{"formula": "CaYPt2", "case": "(110) surface slab, thickness: approx. 10 Å, indexing: ordered cell, substitution: Sc for outermost Ca", "xc": "HSE06", "work function [eV]": 3.44}
{"formula": "La3Ta2N6", "sg": "I4/mmm", "xc": "optB88-vdW", "density of states within about 0.4 eV of the Fermi level [states/eV per atom]": 0.192}
{"formula": "Ga2Al3N5", "sg": "C2/m", "case": "neutral Al vacancy (site 2 of 2), 40-atom cell, from the pure elements", "xc": "LDA", "remark": "doubtful: it includes the strain energy of another functional's geometry", "defect formation energy [eV]": 7.34}
{"formula": "TaMo2Si2C5", "sg": "P3m1", "case": "neutral Li in an interstitial position, 40-atom supercell", "xc": "r²SCAN", "largest shift of a host atom [Å]": 0.679}
{"formula": "Hg3ZnSe2Te2", "sg": "R3m", "case": "(11-20) surface, 4.4 Å film", "xc": "HISS", "calculated smallest direct gap [eV]": 2.444}
{"formula": "RhCo6Ni2Al3", "sg": "Fmmm", "case": "neutral Al vacancy (next to 8 Co, 3 Ni and 1 Rh), 36-atom cell, from the pure elements", "xc": "PET-OMat-S (machine-learned potential)", "remark": "doubtful: it relaxed to a cell whose proportions differ from the given one's by over 8%", "defect formation energy [eV]": 2.95}
{"formula": "Ga5Al3Sb8", "sg": "Amm2", "xc": "r²SCAN", "lattice constant a [Å]": 4.354, "lattice constant b [Å]": 17.39, "lattice constant c [Å]": 12.29}
{"formula": "Pd7Cu4Ga", "sg": "P-3m1", "xc": "PBEsol", "remark": "doubtful: the average over energy may be far from the value at the Fermi level itself, and can even change the other way", "density of states within about 0.4 eV of the Fermi level [states/eV per atom]": 0.673}
{"formula": "Cu2MoSe4", "sg": "I-42m", "case": "vanadium on the Mo site, substituted fraction x = 1/5", "xc": "rVV10", "substitution energy [eV]": -0.44}
{"formula": "La2WN4", "sg": "Fddd", "xc": "r²SCAN", "hole mass (harmonic mean over directions) [m_e]": 1.335}
{"formula": "CuAl2-type AgIn2", "xc": "r²SCAN", "lattice constant a [Å]": 6.927, "lattice constant c [Å]": 5.613, "measured": "a = 6.883, c = 5.615 Å (CuAl2 type)"}
{"formula": "La3CuO6", "sg": "Cmc2_1", "case": "neutral vacancy on the O sublattice (site 2 of 4), 40-atom supercell", "xc": "revPBE0", "remark": "doubtful", "calculated widest gap near the Fermi level [eV]": 2.696}
{"formula": "MnCo6P4", "sg": "P-6m2", "xc": "r2SCAN+rVV10", "density of states within about 0.4 eV of the Fermi level [states/eV per atom]": 0.488, "spin polarisation near the Fermi level [%]": -27.48, "largest spin moment on one atom [μB]": 3.969}
{"formula": "chalcopyrite AgInTe2", "case": "Pb on the In site, substituted fraction x = 1/8", "xc": "r²SCAN", "mean distance from the doped site to its 4 nearest neighbours [Å]": 3.005, "change in volume per atom [%]": 1.296}
{"formula": "HfTi5In6", "sg": "Immm", "case": "neutral In vacancy (next to 1 Hf, 4 In and 7 Ti), 36-atom cell, from the pure elements", "xc": "PBEsol", "defect formation energy [eV]": 2.35}
{"formula": "Tl2PbHfS4", "sg": "C2/c", "case": "neutral Tl vacancy, 32-atom cell, from the pure elements", "xc": "r²SCAN", "defect formation energy [eV]": 1.54}
{"formula": "MgSe2", "sg": "R-3m", "case": "neutral Se-on-Mg antisite, 24-atom cell", "xc": "PBEsol", "density of states within about 0.4 eV of the Fermi level [states/eV per atom]": 0.215}
{"formula": "ScNi2Ge3", "sg": "I4/mmm", "case": "(101) facet, slab thickness = 7.7 Å", "xc": "HISS", "calculated band gap [eV]": 0.00}
{"formula": "Ga2AlAs3", "sg": "Cc", "xc": "PBEsol", "volume [Å³ per atom]": 22.7}
{"formula": "TiWPt2Al4", "sg": "Pmm2", "case": "neutral Pt on the Al site (site 4 of 4), supercell size: 32 atoms, reference: pure elements", "xc": "r²SCAN", "defect formation energy [eV]": 0.60}
{"formula": "BaScCuTe3", "sg": "Cmcm", "case": "neutral H in an interstitial position, 36-atom supercell", "xc": "r²SCAN", "largest shift of a host atom [Å]": 0.327}
{"formula": "Ca2IrCuN", "sg": "P4/mmm", "case": "Sb substituting for Ir, 1 in 6", "xc": "HSE06", "substitution energy [eV]": 1.64}
{"formula": "SrMg2Pt", "sg": "R3m", "case": "In on the Mg site (site 2 of 2), with 6.25% indium", "xc": "r2SCAN+SOC", "density of states within about 0.4 eV of the Fermi level [states/eV per atom]": 0.522}
{"formula": "TiRuRhZn", "sg": "F-43m", "case": "(110) facet, slab thickness = 10.6 Å", "xc": "LDA", "work function [eV]": 4.89}